DFT results

| Compound | Space group | Functional | Theoretical direct band gap [eV] | Theoretical SOC-corrected band gap [eV] |
|---|---|---|---|---|
| NaLaSiO4 | Pnma | HSE06 | 6.06 | 6.06 |